When a (1 0 0)-oriented Ga₂Zn₂Y surface [I4/mmm, tetragonal] (12.1-Å-thick slab) is calculated with hybrid DFT (HSE06) (remark: doubtful: it includes the strain energy of another functional's geometry), the surface energy is 1.02 J/m².
When a (101̄1)-oriented In₄Rh₃ surface [R3̄m, rhombohedral] (11.5-Å-thick slab) is calculated with DFT (PBEsol), the surface energy is 1.46 J/m².
We ran HISS on a (1 1 0)-oriented RuV₃ surface [Fm3̄m, cubic] (6.3-Å-thick slab) (remark: doubtful: it includes the strain energy of another functional's geometry) and found that its surface energy is 3.27 J/m².
We ran MEAM (force field) on a (0 0 1) slab of V (vanadium) [Fd3̄m, cubic] (6.3-Å-thick slab) and found that its surface energy is 2.54 J/m². Experiment gives V (bcc, Im-3m) a mean surface energy of 2.5 J/m².
We ran hybrid DFT (HSE06) on a (0 0 1)-oriented PtCaP surface [P2₁3, cubic] (9.3-Å-thick slab) (remark: doubtful: it includes the strain energy of another functional's geometry) and found that its surface energy is 1.02 J/m².
We ran DFT (r2SCAN) on a (1 1 0)-oriented MnW₂Ti surface [F4̄3m, cubic] (6.5-Å-thick slab) (remark: doubtful) and found that its surface energy is 2.68 J/m².
We ran BEEF-vdW on a (112̄0)-oriented Al₄P₂AsSb surface [P3m1, trigonal] (6.0-Å-thick slab) (remark: doubtful: it includes the strain energy of another functional's geometry) and found that its surface energy is 0.69 J/m².
We ran r²SCAN+D4 on a (112̄0)-oriented Zn₂Cd₂S₃Se surface [R3m, rhombohedral] (4.0-Å-thick slab) and found that its surface energy is 0.45 J/m².
We ran DFT-LDA on a (1 0 0)-oriented ScSeS surface [P1̄, triclinic] (11.2-Å-thick slab) (remark: doubtful: it includes the strain energy of another functional's geometry) and found that its surface energy is 0.84 J/m².
When the (110) surface of Sc6S5 [C2/m] (10.3 Å film) is calculated with DFT-LDA (remark: doubtful: it includes the strain energy of another functional's geometry), the surface energy is 1.43 J/m².
We ran DFT (r2SCAN) on a (1 0 0)-oriented Al₈Mo₃ surface [C2/m, monoclinic] (4.5-Å-thick slab) and found that its surface energy is 2.25 J/m².
We ran DFT (r2SCAN) on the (11-20) surface of NbAuAl [P-6m2] (10.9 Å film) and found that its surface energy is 1.77 J/m².
When a (0 1 0)-oriented Ag₂Au₄Pd₅ surface [P1̄, triclinic] (4.8-Å-thick slab) is calculated with EAM (force field), the surface energy is 1.39 J/m².
We ran WC on the (100) surface of Co2N [Pnnm] (8.4 Å film) (remark: doubtful: it includes the strain energy of another functional's geometry) and found that its surface energy is 3.15 J/m².
When a (112̄0)-oriented ordered Hf₀.₇₅Ti₀.₂₅As surface [P3m1, trigonal] (7.4-Å-thick slab) is calculated with DFT (r2SCAN), the surface energy is 1.49 J/m².
We ran MACE-MPA-0+D3(BJ) (machine-learned potential) on a (112̄0)-oriented Sr₃NBi surface [P6₃/mmc, hexagonal] (10.9-Å-thick slab) and found that its surface energy is 0.76 J/m².
When a (1 0 0)-oriented Ga₂In₃As₂Sb₃ surface [I4̄m2, tetragonal] (4.4-Å-thick slab) is calculated with SevenNet-0 (machine-learned potential), the surface energy is 0.30 J/m².
We ran rev-vdW-DF2 on the (101) surface of CdO [I4/mcm] (8.0 Å film) (remark: doubtful: it includes the strain energy of another functional's geometry) and found that its surface energy is 0.76 J/m². As measured, CdO (Fm-3m) has a mean surface energy of 0.5 J/m² (rough surface enthalpy from heat of dissolution of powder, heat of solution calorimetry).
We ran EAM (force field) on the (10-11) surface of Co2Ag [P-3m1] (6.7 Å film) and found that its surface energy is 1.37 J/m².
We ran DFT (PBEsol) on a (1 0 0)-oriented Bi₄Ti surface [P4/mcc, tetragonal] (13.9-Å-thick slab) and found that its surface energy is 0.30 J/m².
When the (100) surface of Ni2HfGe2 [I4/mmm] (3.8 Å film) is calculated with r²SCAN+rVV10, the surface energy is 1.93 J/m².
When a (1 0 0)-oriented Cd₂BeSeTe₂ surface [I4̄m2, tetragonal] (4.2-Å-thick slab) is calculated with rev-vdW-DF2 (remark: doubtful: it includes the strain energy of another functional's geometry), the surface energy is 0.35 J/m².
We ran DFT (PBEsol) on a (112̄0)-oriented AgAu₂PdCa₄ surface [R3̄m, rhombohedral] (10.1-Å-thick slab) and found that its surface energy is 0.68 J/m².
We ran MS1 on the (100) surface of AuAg2In [I-4m2] (4.2 Å film) (remark: doubtful: it includes the strain energy of another functional's geometry) and found that its surface energy is 0.82 J/m².
We ran DFT (r2SCAN) on a (1 1 0)-oriented PdRuSc₂ surface [P4/mmm, tetragonal] (6.8-Å-thick slab) and found that its surface energy is 1.86 J/m².
We ran SCAN on a (112̄0)-oriented ordered Mg₀.₈Zn₀.₂Se surface [R3m, rhombohedral] (8.3-Å-thick slab) (remark: doubtful: it includes the strain energy of another functional's geometry) and found that its surface energy is 0.51 J/m².
When a (0 1 0)-oriented VTi₃C₂N₂ surface [Cm, monoclinic] (4.5-Å-thick slab) is calculated with DFT (r2SCAN), the surface energy is 3.33 J/m².
We ran TM on a (112̄0)-oriented HfBe₂ surface [P6/mmm, hexagonal] (9.4-Å-thick slab) and found that its surface energy is 3.01 J/m².
When a (101̄0)-oriented AlIn₂PAs₂ surface [P3̄m1, trigonal] (10.0-Å-thick slab) is calculated with PET-OMat-S (machine-learned potential), the surface energy is 0.39 J/m².
When a (112̄0)-oriented GaZnRu₂Sc₄ surface [R3̄m, rhombohedral] (4.6-Å-thick slab) is calculated with PET-MAD-S 1.6 (machine-learned potential), the surface energy is 1.47 J/m².
We ran PBEsol+U on a (1 0 0)-oriented CrInScF₆ surface [C2, monoclinic] (5.8-Å-thick slab) (remark: doubtful: it includes the strain energy of another functional's geometry) and found that its surface energy is 0.27 J/m².
We ran HISS on a (1 1 0)-oriented Au₂ZrMg₃ surface [Pmc2₁, orthorhombic] (12.1-Å-thick slab) (remark: doubtful: it includes the strain energy of another functional's geometry) and found that its surface energy is 1.30 J/m².